DFT results

HSE06 hybrid DFT run on Zr_W–H_ad complex in free-standing monolayer 2H-WS2 (remark: the same atoms are lower as another defect; not checked against measurements) finished: E_b (> 0 is attractive) for neutral defects = 1.72 eV
r2SCAN+rVV10 run on vanadium on W's site beside a vacancy of Se in free-standing monolayer 2H-WSe2 (remark: not checked against measurements) finished: E_b (> 0 is attractive) for neutral defects = 0.03 eV